Ru/o-ZrO₂/Ru stack in short circuit ((111)-oriented Pca2_1 film, (0001)-oriented metal), 6 cation planes thick, hcp Ru strained to fit the film, abrupt single-domain model, polarization counted from cubic fluorite, with 1/2 O added and 1/2 H added for each outermost cation at its top interface, polarized toward the top interface by LDA on r2SCAN+rVV10 geometries (remark: not checked against measurements; includes any change in the interface's reconstruction) → energy change from the stoichiometric interface relative to O₂ and H₂ at 0 K, uncorrected -3.88 eV per OH added
reaction Hf(N(CH3)2)4(NH2)* + H* → Hf(N(CH3)2)3(NH2)* + HN(CH3)2* on Hf/N-terminated HfN(100) by RPBE//rev-vdW-DF2 (remark: this method puts whole depositions too far uphill) → reaction energy with each species adsorbed separately -0.21 eV
wet etching of the Si-O bond of Si(OH)₃-OAl(OH)₃⁻ by OH⁻ (cluster model of a silicate of Al), extra explicit waters: 3, etchant: 1 M, mechanism: associative by LC-ωPBE-D3(BJ)/SMD//B3LYP-D4 (remark: this method missed its lab check; continuum solvation is poor at so high a charge; includes the metal's uptake of water; the metal may hold too few waters; forms with a further bridge, which can be much lower, were left out) → relative Gibbs energy of the post-reaction complex (25 °C, separated reactants as zero) 14.8 kJ/mol
amorphous indium gallium zinc oxide with an atomic ratio of In:Ga:Zn = 1:4:1, In atom (bonded to 6 O; 2.69 Å from the defect) at interstitial H (charge +1; as a hydroxyl; nearest metals Ga at 2.4 Å, In at 2.7 Å, Ga at 3.0 Å, Zn at 3.1 Å and Ga at 3.4 Å) by LAK on r2SCAN geometries (remark: such values missed their lab check, which had only other elements; a learned potential made the glass; the sign means little, as η is near 1) → indium-115 quadrupolar coupling C_Q -128 MHz
gaseous WEt4, name: tetraethyltungsten by ωB97M-V//ωB97X-D3(BJ) (remark: not checked against measurements) → electron affinity (adiabatic, anion rearranged) 0.12 eV
cubic BAs, Ni substituting for B (Ni_B), most stable geometry for each charge state by r2SCAN meta-GGA (remark: not checked against measurements) → (-/0) level relative to the valence band maximum 0.56 eV, pressure coefficient of the (0/-1) transition level relative to the valence band maximum 0 meV/GPa, pressure derivative of the (0/-1) level depth below the conduction-band minimum -7 meV/GPa
Si in Fd3̄m, #227, V solute atom at an Si lattice site, coherent TB on (111),, charge state +1 by PBEsol on r2SCAN geometries (remark: not checked against measurements; the charge may not stay on the guest; the cell has no gap, so the charge may not stay on the guest) → segregation energy at the site closest to the fault plane (negative = bound) 0.030 eV, ΔE_seg (most favorable site near the fault, negative = segregation favored) 0.000 eV
Pca2_1 Hf₀.₅Zr₀.₅O₂ (001) slab in vacuum (6 cation layers), polarization parallel to c, Hf and Zr on alternate planes, 1×2 cell, 2 × (OH⁻ added at the polarization's positive face, H⁺ added at its negative face), 2 Dy substituting Hf and 1 O vacancy per 53 Å² cell, dopants in the outermost cation layer at the polarization's negative face by r2SCAN on r2SCAN+rVV10 geometries (remark: not checked against measurements; includes a lasting rearrangement of the host; sensitive to the arrangement of H) → change in E_vac(positive polar face) − E_vac(negative polar face) due to doping -0.77 eV
ZrSi₂ in Cmcm, #63, V_Si–Cl complex, energetically most favorable Si site, Cl adjacent to 10 Si and 4 Zr by r2SCAN meta-GGA → partial charge on chlorine from Bader analysis -0.76 e, Cl Bader volume 18.8 Å^3
Pca2_1 Hf₀.₅Zr₀.₅O₂ (011) slab in vacuum (8 cation layers), P ∥ c, alternating Hf/Zr planes, 4 H₂O(ads)/37 Å² on each face by r2SCAN+rVV10 (remark: not checked against measurements; the bare film is only metastable; some molecules are loosely bound and turn easily; sensitive to the arrangement of H) → ionization energy shift with respect to the bare film (referenced to the bulk band edge, average of both faces) -0.40 eV
amorphous indium gallium zinc oxide with an atomic ratio of In:Ga:Zn = 1:2:1, O atom (bonded to 1 In, 1 Ga and 2 Zn at 1.96 to 2.11 Å), melt-quench model no. 8, without defects by r2SCAN with semicore states (remark: such values missed their lab check; a learned potential made the glass) → ¹⁷O NMR quadrupolar coupling parameter C_Q -1.09 MHz
In-Zn-O in the amorphous phase (In:Zn at. ratio 1:5), In atom (bonded to 6 O; to 5 O without the defect; 3.38 Å from the defect) at an O vacancy (charge 0; the missing O was bonded to 1 In and 3 Zn; nearest metals Zn at 1.3 Å, Zn at 1.5 Å, Zn at 2.1 Å, In at 2.6 Å and In at 3.4 Å) by LAK on r2SCAN geometries (remark: such values missed their lab check, which had only other elements; a learned potential made the glass; includes a lasting rearrangement of the glass) → indium-115 quadrupolar coupling C_Q -110 MHz